DFT (PBEsol) run on Bi1 La1 Rb2 S2 Te2 (P2/m, #10) finished: bulk elastic modulus = 31 GPa
MACE-MPA-0 (machine-learned potential) run on Al3 Cu2 Pd1 Zr3 (P-62m, #189) finished: bulk elastic modulus = 112 GPa
rVV10 run on Cd1 I6 Sr2 (C2/m, #12) finished: bulk elastic modulus = 15 GPa
DFT (PBEsol) run on Ag1 Pd3 Ta6 (Amm2, #38) finished: bulk elastic modulus = 209 GPa
SevenNet-l3i5 (machine-learned potential) run on Cu4 Mg1 Zr1 (F-43m, #216) finished: bulk elastic modulus = 121 GPa
DFT (PBEsol) run on Pt2CuIn (I4/mmm) finished: bulk elastic modulus = 198 GPa
DFT (PBEsol) run on Fe2CoPd2Ni (P4mm) finished: bulk elastic modulus = 207 GPa
optB88-vdW run on Ag2 H6 Li1 Rh1 (P-3m1, #164) finished: bulk elastic modulus = 36 GPa
DFT (PBEsol) run on Mn1 Nb2 V1 (Fm-3m, #225) finished: bulk elastic modulus = 212 GPa
optPBE-vdW run on WMoRu2 (Pmmm) finished: bulk elastic modulus = 286 GPa
PET-OMat-S (machine-learned potential) run on Cu1 Ga1 Ni3 Zr1 (R3m, #160) finished: bulk elastic modulus = 154 GPa
DFT (PBEsol) run on ZnCN2 (R-3m) finished: bulk elastic modulus = 124 GPa
HISS run on Mn1 Pd5 (P-62m, #189) (remark: not the ground state) finished: bulk elastic modulus = 147 GPa
DFT (PBEsol) run on Hg1 Se2 Zn1 (P-4m2, #115) finished: bulk elastic modulus = 58 GPa
MACE-MPA-0 (machine-learned potential) run on Al1 C1 Mo1 Ta1 (P-6m2, #187) finished: bulk elastic modulus = 185 GPa
r2SCAN meta-GGA run on C1 Mg1 N2 (C2/m, #12) finished: bulk elastic modulus = 108 GPa